| Compound | Symmetry | Case | Functional | Remark | Result |
|---|---|---|---|---|---|
| celestite (SrSO4) | - | (001) surface, 3.4 Å film | DFT (r2SCAN) | - | surface energy 0.5 J/m² |
| LiBeAs | P63mc, no. 186 | - | hybrid DFT (HSE06) | - | theoretical smallest direct gap 2.450 eV |
| GaB5P6 | P1 | - | DFT (LDA) | - | theoretical gap between filled and empty levels 0.146 eV |
| CuMnSeTe | Cm, no. 8 | point defect Mn_{Cu}^×, 32-atom cell, from the pure elements | DFT (r2SCAN) | - | defect formation energy -1.0 eV |
| IrAl3 | P42/mnm, no. 136 | - | r2SCAN+D3(BJ) | - | volume 17 Å³ per atom |
| BaI2O6 | C2/c, no. 15 | point defect La_{Ba}, 1 in 4 | hybrid DFT (HSE06) | doubtful: it includes the strain energy of another functional's geometry | substitution energy 0.4 eV |
| Co2AlGe2 | P-3m1, no. 164 | - | DFT (PBEsol) | - | lattice constant a 4.022 Å; lattice constant c 4.712 Å |
| USb(110) surface | Pm-3m, no. 221 | 13.0 Å film | DFT (r2SCAN) | - | net moment 1.5 μB per atom |
| La8SiSb5Bi2 | I-42d, no. 122 | far pair | hybrid DFT (HSE06) | doubtful: it includes the strain energy of another functional's geometry | interaction energy of the pair (negative for attraction) 0.042 eV |
| Mn2Ge | I4/mmm | (001) surface, 6.1 Å film | PET-OMat-S (machine-learned potential) | - | surface energy 0.8 J/m² |
| ordered Cd0.4Hg0.6S0.6Se0.4 | Imm2, no. 44 | point defect Sb_{Se} (site 2 of 2), 1 in 6 | DFT (PBEsol) | doubtful | net spin moment of the cell 0.263 μB; largest spin moment on one atom 0.059 μB |
| Fr2MgS2 | Ibam, no. 72 | - | DFT (r2SCAN) | - | volume 35 Å³ per atom |
| Cs2InBr3Cl2 | Cm, no. 8 | - | DFT (r2SCAN) | - | bulk modulus 10 GPa |
| Zr3NbC2N2(11-20) surface | P-6m2, no. 187 | 7.9 Å film | DFT (PBEsol) | - | work function 3.7 eV |
| ZrAu2Al | P63/mmc | (10-10) surface, 11.5 Å film | MS-B86bl | doubtful: it includes the strain energy of another functional's geometry | surface energy 1.8 J/m² |
| Zr4PtCu(110) surface | P4/mmm, no. 123 | 7.0 Å film | DFT (PBEsol) | - | surface energy 1.9 J/m² |
| La6Ir2PtNi | R3, no. 146 | - | DFT (r2SCAN) | - | density of states within about 0.4 eV of the Fermi level 0.745 states/eV per atom |
| Y5AuTe4 | I4/m | (001) surface, 9.1 Å film | HSEsol | - | theoretical band gap 0.0 eV |
| SrAg5In | - | (100) film, about 7 Å thick, with Hg for the outermost Ag | DFT (r2SCAN) | doubtful | density of states within about 0.2 eV of the Fermi level 0.278 states/eV per atom |
| Ni6Zn2C | Fm-3m, no. 225 | - | DFT (r2SCAN) | - | lattice constant a 7.226 Å |
| Cu3Pd3Au6In4 | Fmmm, no. 69 | - | DFT (r2SCAN) | doubtful | density of states within about 0.4 eV of the Fermi level 0.332 states/eV per atom |
| Ba2P | Fd-3m | - | DFT (r2SCAN) | - | lattice constant a 13.39 Å; density 3.381 g/cm³; mean distance to the nearest neighbour 3.203 Å; shortest distance between two atoms 3.203 Å |
| SrMg9Y2 | C2/m | Ca substituting for Mg (site 2 of 3), 1 in 27 | hybrid DFT (HSE06) | doubtful: it includes the strain energy of another functional's geometry | substitution energy 0.6 eV |
| MgZn2S2Se | Cm, no. 8 | point defect Cl_{S} (next to 1 Mg and 3 Zn), 1 in 12 | hybrid DFT (HSE06) | - | theoretical widest gap near the Fermi level 3.042 eV; theoretical gap between filled and empty levels 0.000 eV |